[HSE06] Al1 C2 Ta2 Zr3 (11-20) (space group P3m1), 7.9 Å thick film: calculated band gap = 0.0 eV
[HSE06] C1 Cr2 Pd2, (10-11)-oriented film, ~7 Å thick, indexed on the ordered crystal's axes, outermost Cr replaced by Fe: calculated band gap = 0.0 eV
[r2SCAN] AuAg4 (space group R-3m): calculated band gap = 0.0 eV
[HSE06] Al2 As6 B1 In3 (space group Cm): calculated band gap = 0.5 eV
[r2SCAN] Ba3 Mo1 O6 (010) (space group C2/m), 9.1 Å thick film (remark: doubtful: the cells may differ in a second way, such as a distortion that only some of them made, so their differences needn't come from the stated change): calculated band gap = 2.0 eV
[rev-vdW-DF2] CaLa2Zn (space group P4mm), (110) surface, 7.7 Å film: calculated band gap = 0.0 eV
[HSE06] As1 Co1 Nb4 (101) (space group P4/mcc), 7.8 Å thick film: calculated band gap = 0.0 eV
[PBEsol] As2 B4 P1 Sb1 (11-20) (space group R3m), 3.4 Å thick film: calculated band gap = 1.1 eV
[OFR2] Ru3 Ta1 (space group R-3m): calculated band gap = 0.0 eV
[r2SCAN+SOC] Au1 In1 La1 Pd1 (space group R3m): calculated band gap = 0.0 eV
[r2SCAN+D3(BJ)-ATM] Cu2 Nb1 (space group P6/mmm): calculated band gap = 0.0 eV
[HSE12s] Ni3 W1 Zn2 (110) (space group P4/mmm), 3.8 Å thick film: calculated band gap = 0.0 eV
[PBEsol] HfTiNi2Si2 (space group R3m): calculated band gap = 0.7 eV
[PBEsol] Co4 In5 Ni1 (space group P4/mmm): calculated band gap = 0.0 eV
[r2SCAN] Ca1 Co1 O5 Te1 (010) (space group C2/c), 9.2 Å thick film: calculated band gap = 0.3 eV
[r2SCAN] Cd2 Mg2 S5 Zn1 (100) (space group Imm2), 8.0 Å thick film: calculated band gap = 2.7 eV
[RS-DDH] C1 O1 Rb1 (space group Fmmm): calculated band gap = 4.9 eV
[LDA] CuF3 (space group C2/m), sheet, 1 layer: calculated band gap = 0.0 eV
[r2SCAN+rVV10] Ni4 W1 (space group C2/m): calculated band gap = 0.0 eV
[HSE06] CaTl3 (space group Pm-3m), (111) surface, 22.0 Å film: calculated band gap = 0.0 eV [measured: bulk CaTl3 (Pm-3m): band gap = 0 eV (a metal, no gap)]
[r2SCAN+rVV10] Hf1 S2 Sn1 Te2 (space group P2/m), 2D form, number of layers: 1: calculated band gap = 0.0 eV
[HSEsol] Ir1 Pd1 Si2 (space group Pmc2₁): calculated band gap = 0.0 eV
[HSE06] CoSeS (space group P3m1), sheet, 3 layers: calculated band gap = 0.0 eV
[LDA] Co1 H6 La1 Sr1 (space group F-43m): calculated band gap = 0.0 eV
[LDA] La2 Mg1 P2, (100)-oriented film, around 12 Å in thickness, indices relative to the ordered structure's axes: calculated band gap = 0.0 eV
[MGGAC] F6 Pd1 Sb1 (001) (space group Fm-3m), 4.2 Å thick film: calculated band gap = 0.0 eV
[HSE06] Au2 Ti1 (101) (space group I4/mmm), 6.3 Å thick film: calculated band gap = 0.0 eV
[vdW-DF2] TaNb3C2 (space group Pmn21), (100) surface, 9.2 Å film: calculated band gap = 0.0 eV
[HSE12s] Ga2 Se5 (space group C2/m), 2D form, number of layers: 1: calculated band gap = 2.3 eV
[HSE06+D3] O4 Sn3 Zn1 (space group Amm2), 2D form, number of layers: 1: calculated band gap = 3.5 eV
[r2SCAN0] La2BiSbO8 (space group I-4): calculated band gap = 4.4 eV
[vdW-DF3-opt2] Al1 B1 N1 Sb1 (space group P3m1): calculated band gap = 0.0 eV